First-principles data

TiNiCuSi2 [I-4m2] by MACE-MPA-0 (machine-learned potential) -> lowest optical phonon frequency at Γ (imaginary shown as negative) 138.8 cm^-1
Hf2Pt2Se7Te [P3m1], at 4 GPa by r²SCAN+rVV10 -> lowest optical phonon frequency at Γ (imaginary shown as negative) 25.65 cm^-1
GeO2 [I4_1/amd] by MACE-MPA-0 (machine-learned potential) -> formation energy from the elements -1.73 eV atom⁻¹ [measured: GeO2 (phase not stated): formation enthalpy -580 kJ/mol (298 K)]
Y2IrNiB2N2 [P-4m2] by r²SCAN -> phonon-limited basal-plane resistivity at room temperature 31.91 μΩ·cm, phonon resistivity ρ_ph parallel to c at room temperature 24.35 μΩ·cm, total EPC strength λ 0.615, average distance an electron travels between collisions at room temperature 6.139 nm
BaSr3H4As4 [Imm2] by GGA-PBEsol -> electron effective mass 0.56 m0
TaPd2Pt [P4/mmm] by HISS -> lowest optical phonon frequency at Γ (imaginary shown as negative) 95.07 cm^-1
BeCd2ZnTe4 [I-4] by HISS+SOC -> calculated band gap E_g 2.28 eV
LiMgH3 [R3c] by vdW-DF2 -> formation energy from the elements -0.44 eV atom⁻¹
KLaZr2O6 [P4/mmm] by SevenNet-0 (machine-learned potential) -> G_Hill 77.91 GPa, polycrystalline Young's modulus (Hill) 201.0 GPa, elastic stiffness constant C11 283.0 GPa, elastic stiffness constant C12 79.21 GPa, elastic stiffness constant C13 99.68 GPa, elastic stiffness constant C33 316.1 GPa
ScPt2Si2 [C2/m] by HSE (remark: without LO-TO splitting) -> maximum zone-center phonon frequency (no LO-TO splitting) 458 cm^-1
MoTi2Al [Fm-3m], on the lattice of MoMn2Al by HSE -> average DOS within approximately ±0.2 eV of the Fermi level 0.505 states/eV per atom, mean magnitude of the group velocity on the Fermi surface 4.294 10⁵ m/s
TaIr2In [I4/mmm] by r²SCAN+SOC -> mean atomic volume 16.2 Å³ per atom
Zn6SeSTe4 [I222], -2.4% biaxial strain in the (010) plane by PET-OMat-S+D3(BJ) (machine-learned potential) -> lowest optical phonon frequency at Γ (imaginary shown as negative) 49.73 cm^-1
MoWSe2Te2 [P3m1] by GGA-PBEsol (remark: doubtful: it includes the strain energy of another functional's geometry) -> formation energy from the elements -0.33 eV atom⁻¹
MgCdZnO3 [Imm2] by GGA-PBEsol (remark: doubtful) -> average electronic part of the relative permittivity 4.988, κ_l,avg (300 K) 17.25 W m⁻¹ K⁻¹, Tr(κ_L)/3 at room temperature with zero isotopic mass variance 18.21 W m⁻¹ K⁻¹, polarization-averaged long-wavelength refractive index 2.233
Ga4B2N4AsP [Cm] by GGA-PBEsol (remark: doubtful) -> average electronic part of the relative permittivity 8.148, polarization-averaged long-wavelength refractive index 2.854